| formula | space group | case | functional | result |
|---|---|---|---|---|
| LaIr4B4 | P42/n | - | HSE06 with spin–orbit coupling | 300 K thermoelectric power (TEP) without doping 5 μV K⁻¹; 600 K thermoelectric power (TEP) without doping 8 μV K⁻¹; 900 K thermoelectric power (TEP) without doping 13 μV K⁻¹ |
| beta-BeO | - | - | r²SCAN | percent a-axis strain at 1% volumetric strain 0.37; per cent change in c-axis length for a unit-cell volume change of 1 per cent 0.26 |
| NaLuCl4 | #60 | - | r2SCAN+rVV10 | Cl rms displacement from equilibrium along a, ⟨u_a²⟩^(1/2), at 298 K 0.164 angstrom; root-mean-square displacement of chlorine atoms along b at 298 K 0.156 angstrom; r.m.s. amplitude of thermal vibration of Cl along the c-axis at T = 298 K 0.158 angstrom |
| KBiP2Se6 | P21 | - | r2SCAN+rVV10 | phonon free energy at 50 K 30 meV atom⁻¹; phonon free energy at 100 K 24 meV atom⁻¹; phonon free energy at 200 K 0.0 meV atom⁻¹; phonon free energy at 298 K -35 meV atom⁻¹; phonon free energy at 600 K -185 meV atom⁻¹; phonon free energy at 1000 K -442 meV atom⁻¹ |
| Ag2BeSnS4 | #82 | - | r²SCAN | electron Fröhlich parameter αe 0.426; e⁻ polaron binding energy 15 meV; conduction-band polaron mass 0.23 m_0; αh 0.939; hole polaron stabilization energy 35 meV; average LO phonon energy 36 meV |
| Ba3TiS5 | #140 | hole-type charge carriers | HSE06 with spin–orbit coupling | Seebeck coefficient S at T = 300 K and doping concentration 1e+18 cm⁻³ 467 μV K⁻¹; Seebeck coefficient S at T = 300 K and doping concentration 1e+19 cm⁻³ 274 μV K⁻¹; Seebeck coefficient S at T = 300 K and doping concentration 1e+20 cm⁻³ 118 μV K⁻¹; Seebeck coefficient S at T = 300 K and doping concentration 1e+21 cm⁻³ 55 μV K⁻¹ |
| Sn2Te5 | #12 | - | r2SCAN+rVV10 | E above hull 74 meV atom⁻¹; energy of cohesion 2.87 eV atom⁻¹; density 5.93 g cm⁻³; ΔEf with SOC -0.087 eV atom⁻¹ |
| PrNbO4 | #15 | - | r²SCAN | minimum Nb–O interatomic distance 1.85 angstrom; minimum Pr–O interatomic distance 2.45 angstrom |
| Fe6OF11 | #8 | - | r2SCAN+U and HSE06 | ε∞ 2.66; ionic contribution to the dielectric constant 4.85; refractive index 1.63; double refraction 0.082; reflectance R (hν < Eg) 0.058; electronic polarizability volume 18.4 Å³ per formula unit |
| Be2Si2AsP3 | #5 | - | HSE06 with spin–orbit coupling | intrinsic conductivity per unit relaxation time (σ/τ) at T = 900 K 0.00028 ×10¹⁸ per Ω m s |
| NiTi2O5 | Cmcm | - | r2SCAN+U | mean linear CTE at 300 K 6.8 10⁻⁶/K; mean CLTE, 300 K to 1000 K 8.2 10⁻⁶/K; direction-averaged linear thermal expansivity at 300 K from a full quasi-harmonic calculation 7.0 10⁻⁶/K; average Gruneisen parameter at 300 K 1.33; thermal pressure coefficient at 300 K 3.6 MPa/K; zero-point volume expansion 0.74 % of volume |
| Ag2AsPSe4 | #1 | hole-type charge carriers | HSE06 with spin–orbit coupling | peak thermoelectric power factor per relaxation time at 300 K 22 ×10¹⁰ W/(m K² s); peak thermoelectric power factor per relaxation time at 600 K 45 ×10¹⁰ W/(m K² s); peak thermoelectric power factor per relaxation time at 900 K 59 ×10¹⁰ W/(m K² s) |